α-quartz SiO2 was studied in r2SCAN meta-GGA, where its min. optical phonon freq. at Γ (imag. as negative) equals 129.4 1/cm, its κl,avg (300 K) equals 7.053 W/m·K, its lattice thermal conductivity κ⊥ (normal to c) at 300 K equals 5.506 W/m·K, its lattice thermal conductivity parallel to c (300 K) equals 10.15 W/m·K and its average κL at 300 K (isotopically pure) equals 7.069 W/m·K. Experiment gives it a thermal conductivity of 9 W/(m K) (quartz), a thermal conductivity of 6.19 W/(m K) (quartz, in the basal plane, 323 K) and a thermal conductivity of 12 W/(m K) (quartz, along c, normal conditions).
Nb5Mo3 (P4/mmm) (+2% biaxial strain in the (100) plane) was studied in HSE06 hybrid DFT, where its min. optical phonon freq. at Γ (imag. as negative) equals -38.51 1/cm.
TlScCdF6 (P312) was studied in r2SCAN meta-GGA, where its min. optical phonon freq. at Γ (imag. as negative) equals 51.22 1/cm.
wurtzite CdS (P6_3mc, #186) (under uniaxial strain of -0.75% in the [1-100] direction) was studied in HISS+SOC, where its min. optical phonon freq. at Γ (imag. as negative) equals 46.85 1/cm.
Within DFT (PBEsol), Ge3Si2 (R-3m, #166) (biaxially strained by +1.5% in the (0001) plane) is found to have a min. optical phonon freq. at Γ (imag. as negative) of 51.00 1/cm.
Ga3Al2PAs4 (R3m, #160) was studied in PBEsol0, where its min. optical phonon freq. at Γ (imag. as negative) equals 49.29 1/cm.
VNb5 (Cmmm, #65) (external pressure of 7.5 GPa) was studied in r2SCAN meta-GGA, where its min. optical phonon freq. at Γ (imag. as negative) equals 122.7 1/cm.
Within DFT (PBEsol), beta-HfMo2O8 (C2/c, #15) (biaxially strained by +2% in the (001) plane) is found to have a min. optical phonon freq. at Γ (imag. as negative) of 66.62 1/cm, an orientationally averaged electronic relative permittivity εr,∞ of 4.783 and a directionally averaged long-wavelength refractive index of 2.187.